{"formula": "Si: the Si(001) surface with 1 C, 2 Cl and 1 Si added, structure 782f68", "xc": "PBEsol", "energy from the start [eV]": -2.09}